Computed values

* rhombohedral CaPdLiZn in #160: r2SCAN formation energy -0.44 eV per atom
* orthorhombic HfTi$_2$GeO$_8$ in #47: r2SCAN formation energy -2.99 eV per atom